Within SevenNet-l3i5 (machine-learned potential), dry ice (carbon dioxide) (remark: doubtful: it includes the strain energy of another functional's geometry) is found to have a relative energy vs. the P42/mnm polymorph of -4.87 meV/atom.

carbon diselenide (CSe2) (P4_2/mnm) (starting from the P41212 structure) was studied in RPA@r²SCAN, where its relative energy vs. the P42/mnm polymorph equals -23.22 meV/atom.